First-principles data

At the DFT-r2SCAN level, Al replacing Mo at the coincidence heterointerface of the tetragonal polymorph of MoSi₂, (110) face, and the Ti-terminated (111) face of TiN (one solute per 0.71 nm² of interface, lattice-matched at 4:9 surface cells with a 0.1° twist, mismatch strain of 0.9% and 0.6% taken up by TiN) (remark: not checked against measurements; an idealized interface, with no sites tried inside the TiN) shows a min E_seg vs. substitutional solute in bulk MoSi₂ (E_seg < 0: segregation favored) of -2.09 eV.

At the DFT-r2SCAN level, tetragonal MoSi₂(110) ∥ Ru(0001) coincidence interface with S on an Si site (solute on the most compressed Si position, 1 solute per 1.24 nm² of interface area, 7:19 surface unit-cell matching, 4.2° relative rotation, Ru strains 1.6% and 1.3%) (remark: not checked against measurements; an idealized interface, with no sites tried inside the Ru) shows an energy of the segregated solute minus that of the solute on a substitutional site in bulk MoSi₂ of -0.23 eV.

At the DFT-r2SCAN level, Ni substituting for Mo at the (112)[1-10] symmetric tilt grain boundary in C11b MoSi2 (substituting on the most open Mo site, one solute atom per 0.82 nm²) (remark: not checked against measurements) shows an energy of the segregated solute minus that of the solute on a substitutional site in bulk MoSi₂ of 0.06 eV.

At the DFT-r2SCAN level, P_Si substitution at the coincidence-site-lattice interface between tetragonal MoSi₂(110) and β-Si₃N₄(0001) (solute occupying the most open Si site, one per 0.53 nm², surface cells matched 3:1, rotated by 29.9°, Si₃N₄ strained 3.1% and 2.8%) (remark: not checked against measurements; an idealized interface, with no sites tried inside the Si3N4) shows an energy of the segregated solute minus that of the solute on a substitutional site in bulk MoSi₂ of -0.70 eV.